DFT results

According to AM05, trigonal GaBNP (P3m1, no. 156) has a density of states N(E) averaged over approximately E<sub>F</sub> ± 0.2 eV of 0.113 states/eV per atom.